1. ScFeMo4 (C2/m): r2SCAN meta-GGA volume 15.9 A^3/atom
2. monoclinic Pt₂CuAl (P2/m): DFT-LDA (remark: doubtful: it includes the strain energy of another functional's geometry) ΔEf -0.50 eV/atom
3. monoclinic AgAuS₂ (C2/m): r²SCAN+D3(BJ) DOS within ~0.2 eV of EF 0.095 states/eV per atom
4. hexagonal CoNiAg₂ (P-6m2): HSE06 hybrid DFT (remark: doubtful: the cell isn't fully relaxed) volume 15.3 A^3/atom